Q: What does hybrid DFT (HSE06) give for CuAuCa2P2 in P-6m2?
A: The bulk modulus B0 is 75 GPa.

Task: estimate the DFT (r2SCAN) result for Al2B4N5P in R3.
Answer: bulk modulus B0 219 GPa

Q: What does DFT (LDA) give for Ge2Bi2S5 in P-3m1?
A: The bulk modulus B0 is 51 GPa.

Q: What does DFT-PBEsol give for PdNi2Ti3Ge3 in Amm2?
A: The bulk modulus B0 is 173 GPa.